PBEsol on HSE06 geometries run on HfZrO4 (space group Pc), W on Hf's site next to interstitial H, polar orthorhombic phase, Hf and Zr in alternate (001) planes, charge -2, spin 1/2, about C1 symmetry, nucleus: W with 1 H at 1.71 Å, 6 O at 2.06 to 2.29 Å and 1 Zr at 2.91 Å, part of the defect and with the most spin (remark: transition-metal guests' couplings missed their lab check; much of the isotropic part may be the PAW potential's error; the PAW potential made test molecules' isotropic parts too large; the orbital term is left out, and may be large; the isotropic part lacks core polarization) finished: A_iso(¹⁸³W) = -63.4 MHz
PBEsol on HSE06 geometries run on monoclinic hafnium(IV) oxide (space group P21/c, #14), oxygen-site carbon complexed with hafnium-site tungsten, charge -1, spin 1/2, on the O site with 4 Hf at a mean 2.20 Å, about C1 symmetry, nucleus: W with 1 C at 1.85 Å and 6 O at 2.00 to 2.71 Å, part of the defect and with the most spin (remark: transition-metal guests' couplings missed their lab check; much of the isotropic part may be the PAW potential's error; the PAW potential made test molecules' isotropic parts too large; the orbital term is left out, and may be large; the isotropic part lacks core polarization) finished: A_iso(¹⁸³W) = -116 MHz
DD-PBE0 on HSE06 geometries run on cubic diindium trioxide, indium-site tungsten complexed with a vacant indium site, charge +1, spin 1/2, on the In site with 6 O at a mean 2.18 Å and the In site with 6 O at a mean 2.19 Å, about C1 symmetry, nucleus: W with 6 O at 1.78 to 2.15 Å, part of the defect, 5.44 Å from the atom with the most spin (remark: transition-metal guests' couplings missed their lab check; this charge is never the stable one; the PAW potential made test molecules' isotropic parts too large; the isotropic part lacks core polarization) finished: A_iso(¹⁸³W) = 0.00 MHz
PBEsol on HSE06 geometries run on InGaZnO4 (indium gallium zinc oxide) (space group P2/m, #10), indium-site tungsten complexed with a fluorine interstitial, Ga and Zn ordered in rows, charge +1, spin 1/2, on the In site with 6 O at a mean 2.19 Å, about Cs symmetry, nucleus: W with 6 O at 1.74 to 2.08 Å, part of the defect and with the most spin (remark: transition-metal guests' couplings missed their lab check; sensitive to the k-mesh; much of the isotropic part may be the PAW potential's error; the PAW potential made test molecules' isotropic parts too large; the orbital term is left out, and may be large; the isotropic part lacks core polarization) finished: A_iso(¹⁸³W) = -45.0 MHz
PBEsol on HSE06 geometries run on rutile germanium(IV) oxide, germanium-site tungsten, charge +1, spin 1/2, about D2h symmetry, nucleus: W with 6 O at 1.92 to 1.94 Å, part of the defect and with the most spin (remark: transition-metal guests' couplings missed their lab check; much of the isotropic part may be the PAW potential's error; the PAW potential made test molecules' isotropic parts too large; the orbital term is left out, and may be large; the isotropic part lacks core polarization) finished: A_iso(¹⁸³W) = -21.2 MHz